First-principles data

compound & space group & system & functional & DOS at E$_{F}$ [states/(eV atom)] \\
\hline
ruthenium aluminide & Pm$\bar{3}$m & random substitution of ruthenium by magnesium, 6.1 per 100 lattice sites, or 12% of the Ru sites & DFT-PBEsol & 0.60 \\